rhombohedral Cu6Zn (R-3), lithium dopant on a zinc site, 1 in 4 by DFT-r2SCAN -> substitution energy 0.2 eV
perovskite YGaO3, germanium dopant on a gallium site, 1 in 8 by DFT-r2SCAN -> substitution energy 3.3 eV
triclinic In4As3Sb (P1), germanium dopant on an antimony site, 1 in 4 by PET-MAD-S 1.6 (machine-learned potential) -> substitution energy 0.9 eV
orthorhombic Mg3CdO4 (Pmn2_1), gallium dopant on a magnesium site (site 1 of 2), 1 in 12 by r²SCAN-L (remark: doubtful: it includes the strain energy of another functional's geometry) -> substitution energy 2.4 eV